First-principles data

Within r2SCAN+rVV10 on r2SCAN geometries, an Ru atom dissolved interstitially in amorphous In₂O₃ (charge -1, Fermi level at mid-gap, mean over cells' lowest sites) (remark: not checked against measurements; a learned potential made the glass; charge or spin leaves the guest in some cells) is found to have a solution energy relative to bulk Ru of 2.73 eV and an incorporation energy relative to an isolated Ru atom of -3.94 eV.
An Au atom occupying a Ti lattice site (Au_Ti) in CTi (space group Fm-3m) (rich limits set by the pure elements or spontaneous vacancies, ignoring other compounds) was studied in DFT-r2SCAN (remark: not checked against measurements), where its solution energy of Au under Ti-rich conditions, relative to bulk Au equals 5.93 eV and its solution energy of Au under C-rich conditions, relative to bulk Au equals 5.13 eV.
A Cu atom occupying an O lattice site (Cu_O) in IrO₂ (space group P4₂/mnm) (rich limits set by the pure elements or spontaneous vacancies, ignoring other compounds) was studied in RPBE on r2SCAN geometries (remark: not checked against measurements; a structure wasn't relaxed in its final electronic state), where its solution energy of Cu under Ir-rich conditions, relative to bulk Cu equals 3.40 eV and its solution energy of Cu under O-rich conditions, relative to bulk Cu equals 4.32 eV.
A Ni atom occupying a Ta lattice site (Ni_Ta) in CTa (space group Fm-3m) (rich limits set by the pure elements or spontaneous vacancies, ignoring other compounds) was studied in DFT-r2SCAN (remark: not checked against measurements), where its solution energy of Ni under Ta-rich conditions, relative to bulk Ni equals 2.69 eV and its solution energy of Ni under C-rich conditions, relative to bulk Ni equals 2.06 eV.
One HF molecule in porous organosilicate glass (SiCOH) with a CH3:Si ratio of 2:3 (Si₂₇C₁₈O₄₅H₅₄ model) (at one cell's lowest site, centred 2.54 Å from the nearest atom of the undisturbed glass, closest contact H to O 1.69 Å) was studied in PBE0-D3(BJ) on r2SCAN+rVV10 geometries (remark: not checked against measurements; the glass is a bond-switching model), where its insertion energy (from the gas phase, negative when bound) equals -0.46 eV.
One He atom in amorphous GeS2 (at one cell's lowest site, centred 3.74 Å from the nearest atom of the undisturbed glass, closest contact He to S 3.74 Å) was studied in r2SCAN+rVV10 (remark: not checked against measurements; a learned potential made the glass), where its insertion energy (from the gas phase, negative when bound) equals -0.03 eV and its vibrational zero-point contribution to the solution energy E_sol equals 0.01 eV.
Within DFT-r2SCAN, an extra Bi atom in amorphous Al2O3 (charge -1, Fermi level at mid-gap, mean over cells' lowest sites) (remark: not checked against measurements; a learned potential made the glass) is found to have a solution energy relative to bulk Bi of 4.48 eV and an incorporation energy relative to an isolated Bi atom of 2.20 eV.
One CO molecule in amorphous organosilicate dielectric (SiCOH) with a CH₂ bridge fraction of 0.25 (model composition Si₃₂C₁₆O₄₈H₃₂) (at one cell's lowest site, centred 2.88 Å from the nearest atom of the undisturbed glass, closest contact O to H 2.58 Å) was studied in r2SCAN on r2SCAN+rVV10 geometries (remark: not checked against measurements; the glass is a bond-switching model), where its insertion energy (from the gas phase, negative when bound) equals -0.10 eV.
Li at an interstitial site (Liᵢ) in Si₂W (space group I4/mmm) was studied in DFT-r2SCAN (remark: not checked against measurements; may not be converged with the cell's size), where its solution energy of Li relative to bulk Li equals 3.61 eV.
an interstitial metal atom, Ba, in organosilicate low-k dielectric (SiCOH) with [CH3]/[Si] = 2/3 (charge 0, mean over cells' lowest sites) was studied in HSE06 on r2SCAN geometries (remark: not checked against measurements; the glass is a bond-switching model), where its incorporation energy relative to an isolated Ba atom equals -1.49 eV.
A Cu atom occupying a Ti lattice site (Cu_Ti) in Al₃Ti (space group I4/mmm) was studied in PBEsol on r2SCAN geometries (remark: not checked against measurements), where its Cu impurity formation energy, referenced to bulk Cu and bulk Ti equals 2.00 eV.
Within DD-PBE0 on r2SCAN geometries, an Y atom dissolved interstitially in amorphous Si₄O₅N₂ (charge 0, mean over cells' lowest sites) (remark: not checked against measurements; a learned potential made the glass; an electronic state is unsure) is found to have an incorporation energy relative to an isolated Y atom of -5.53 eV.
One HF molecule in Si₃₀C₁₀O₅₅H₃₀ model of organosilicate glass (SiCOH) with a methyl-to-silicon ratio of 1:3 (at one cell's lowest site, centred 2.62 Å from the nearest atom of the undisturbed glass, closest contact H to O 1.67 Å) was studied in r2SCAN on r2SCAN+rVV10 geometries (remark: not checked against measurements; the glass is a bond-switching model), where its insertion energy (from the gas phase, negative when bound) equals -0.44 eV.
H at an interstitial site (Hᵢ) in NV (space group P-6m2) (most stable site, H next to 3 V and 6 N, H taken from H2 gas) was studied in PBEsol on rescaled r2SCAN geometries (remark: not checked against measurements), where its solution energy E_sol excluding zero-point energy equals 0.81 eV and its solution energy including r2SCAN zero-point energy equals 0.98 eV.
Within PBEsol on r2SCAN geometries, an Mg atom dissolved interstitially in amorphous Si₂N₂O (charge 0, mean over cells' lowest sites) (remark: not checked against measurements; a learned potential made the glass; the guest binds to a flaw of the glass in some cells; the glass settled further in some cells; this method may prefer other sites) is found to have a solution energy relative to bulk Mg of -0.87 eV and an incorporation energy relative to an isolated Mg atom of -2.58 eV.
O at an interstitial site (Oᵢ) in Au (space group Fm-3m) (most stable site, O next to 4 Au, O taken from H2O with release of H2) was studied in RPBE on rescaled r2SCAN geometries (remark: the same calculation in r2SCAN missed its lab check on heats of solution), where its solution energy E_sol excluding zero-point energy equals 3.85 eV and its solution energy including r2SCAN zero-point energy equals 3.63 eV.